| Formula | Space group | Functional | Computed band gap [eV] |
|---|---|---|---|
| Zr2W3Al | P63/mmc, No. 194 | DFT (r2SCAN) | 0.00 |
| AlTe2Br4 | I4/mmm | hybrid DFT (HSE06) | 1.34 |